crystal & system & method & remark & result \\
\hline
dissociative electron attachment to gas-phase SnH(NH$_{2}$)$_{2}$ producing SnH(NH$_{2}$)⁻ and NH$_{2}$ & - & r2SCAN-D4//ωB97X-D3(BJ) & not checked against measurements & thermochemical onset at 0 K 0.98 eV \\
gas-phase reaction Al(N(CH3)2)2(MeCp) → Al(N(CH3)2)(CH3N)(MeCp) + CH3 & - & r2SCAN+rVV10//PBE0-D3(BJ) & not checked against measurements & heat of reaction, ΔH, at 298 K 309.4 kJ/mol \\
gas-phase fragmentation of SiH$_{2}$FBr⁺ to F⁺ and neutral SiH$_{2}$Br & - & ωB97M-V//ωB97X-D3(BJ) & not checked against measurements & reaction energy for dissociation at 0 K 13.19 eV \\
Mg-substituted polar orthorhombic ZrO$_{2}$ with Mg on 3.12% of cation sites and 1.56% of the O sites vacant to compensate it & fully relaxed, single Zr$_{31}$MgO$_{63}$ SQS & r2SCAN+rVV10 & - & cell volume per cation 33.89 Å³; ⟨δ$_{polar}$⟩ of the anions from fluorite sites 0.273 angstrom \\
rutile TiO$_{2}$ supercell (8 formula units) with 3 Sn substituting for Ti & single quasi-random configuration, unstressed, Imm2 (No. 44), undistorted rutile cell axes, a ≤ b & DFT-LDA & not checked against measurements; functionals give different space groups; undoped rutile TiO2 comes out much too soft; includes local shifts around the defects & average polar displacement of Ti along a 0.046 angstrom; average Ti polar off-centering along b 0.046 angstrom; mean Ti polar displacement along the c axis 0.000 angstrom \\
As in place of one Nb atom 2.2 Å below the Nb(110) surface & - & RPBE on rescaled rev-vdW-DF2 geometries & the same calculation in rev-vdW-DF2 missed its lab check on pure metals & ΔE$_{sub}$ (As from AsH$_{3}$(g) − 3/2 H$_{2}$(g), Nb to Nb(s)) -0.80 eV; segregation energy ΔE$_{seg}$ referenced to a like site 4.6 Å beneath the surface (negative values favour this site) 0.51 eV \\
clean alpha-Al$_{2}$O$_{3}$ (0001) & ordered monolayer of the phosphonic acid C12H27O3P (R-PO(OH)2 → RPO3H* + H*, R = dodecyl, H* on a surface anion) & rev-vdW-DF2 & not checked against measurements; a small difference, which magnifies errors; at one density or more, protons moved, so the layer isn't quite the equation's product; at one density or more, includes a rearrangement of the surface & differential reaction energy per molecule from 2.56 to 3.41 molecules/nm² (negative = favorable) -2.8 eV; differential reaction energy per molecule from 3.41 to 5.11 molecules/nm² (negative = favorable) -3.7 eV \\
interstitial H in amorphous In-Zn oxide (In:Zn = 1:3) & charge -1, with H bonded to Zn at 1.63 Å, Zn at 1.80 Å, Zn at 1.83 Å, and 2.44 Å from the nearest O & r2SCAN meta-GGA & a learned potential made the glass; this method's wavenumbers just missed their lab check & frequency of the highest harmonic H mode 1483 cm-1; net Bader charge of H -0.43 e \\